Ni substituting for Si at the asymmetric 104° grain boundary (2 -3 5)/(-1 0 -1) in MnP-type NiSi, areal antisite concentration of 3.16 nm⁻², lowest-energy geometry obtained by PBEsol (remark: not checked against measurements; a lower structure may exist) → ⟨E$_{seg}$⟩ per antisite atom (bulk NiSi substitutional reference, negative if bound) -1.62 eV
Si2N2O in Cmc21, O on N's site, charge 0, spin 1/2, about C1 symmetry, nucleus: O with 2 Si at 1.62 Å, 3.48 Å from the atom with the most spin by PBEsol on HSE06 geometries (remark: this charge is never the stable one) → isotropic hyperfine interaction with the oxygen-17 nucleus -7.50 MHz, anisotropic ¹⁷O hyperfine coupling constant b (A∥ = a + 2b) -1.34 MHz, nuclear quadrupole coupling constant of ¹⁷O -5.14 MHz, net spin within the atom's Voronoi cell 0.037 electrons